Simulation summary

When AlBiO₃ (space group Pcca, No. 54) is calculated with G₀W₀@r2SCAN (with r2SCAN's spin-orbit coupling added), the smallest direct bandgap in single-shot GW (G₀W₀) with spin–orbit effects is 3.96 eV and the calculated offset of the smallest direct gap above the band gap in G0W0 with SOC is 0.11 eV.

When the (001) surface of TiPt5Sb (space group P4/mmm) is calculated with r²SCAN, the surface energy σ is 0.61 J/m^2.

When the (20-21) surface of Li4MgHg (space group P-3m1) is calculated with r²SCAN, the surface energy σ is 0.62 J/m^2.

We ran r²SCAN on RhCrTi₂ (space group P4/mmm, No. 123) (treated as non-magnetic) and found that its calculated density is 7.38 g cm⁻³, its crystal binding energy relative to isolated atoms is 5.00 eV atom⁻¹ and its DOS at EF is 0.778 per eV per atom.

We ran HSE06, as a correction to r2SCAN+rVV10 on orthorhombic perovskite InLaO₃(100) (remark: about 0.4 eV less on a face of like energy) and found that its ionisation potential at the HSE06 level is 6.71 eV and its EA (HSE06) is 2.33 eV.

We ran r2SCAN+rVV10 on BiGaTeO6 (space group P312) and found that its calculated density is 7.28 g cm⁻³, its energy relative to competing phases is -5 meV atom⁻¹ and its crystal binding energy relative to isolated atoms is 4.35 eV atom⁻¹.

When VLiF₆ (space group C2/m, No. 12) is calculated with r²SCAN, the net magnetic moment μ is 0.00 μB/atom.

When SiCH₄Br (space group Pbca, No. 61) is calculated with HSE, the calculated electronic band gap is 6.16 eV.

We ran r2SCAN+rVV10 on NiAs-type ZrTe(10-11) and found that its surface energy σ is 1.05 J/m^2.

When Nb₃K₂Br₉(111) (space group C2/m, No. 12) is calculated with r2SCAN+rVV10, the surface energy σ is 0.24 J/m^2.

When CuNdS₂ (space group P2₁/c, No. 14) is calculated with r²SCAN, the formation energy per atom is -1.61 eV atom⁻¹.

When LiTeBr4 (space group P-1) is calculated with r2SCAN+rVV10, the calculated density is 4.18 g cm⁻³, the energy relative to competing phases is 81 meV atom⁻¹ and the crystal binding energy relative to isolated atoms is 2.43 eV atom⁻¹.